Calculated properties

With r2SCAN meta-GGA, we obtain for Gd2Ni3Si5 in No. 72 a compression modulus of 141 GPa.
Calculations on C2H9GeNO in No. 62 with r²SCAN+rVV10 yield a compression modulus of 8 GPa.